Calculated properties

uncovered (0001) face of ruthenium, surface Ru atom (bonded to 9 Ru, and to O of the adsorbate; level with the adsorbate-free surface's top heavy atom) beside reacted MoOCl4 (split into ClMoO (on Ru) and 3 × Cl (on Ru)), θ = 0.99 nm⁻² by r2SCAN+rVV10 (remark: other products may be lower) → lower end of the Ru–Ru bond-length range 2.56 Å, longest Ru–Ru bond length 2.87 Å, surface–adsorbate Ru–O bond length 2.07 Å